{"formula": "GaP", "case": "H–Te complex (H_{i}–Te_{P}), charge 0, atom: Te with 4 Ga at 2.61 to 3.03 Å, part of the defect", "xc": "PBEsol ΔSCF on r2SCAN geometries", "remark": "such values missed their lab check, which had only other elements; one k-point can split like atoms by about 0.3 eV", "ΔEB(Te 3d) relative to Te_P (q = +1) [eV]": -0.63}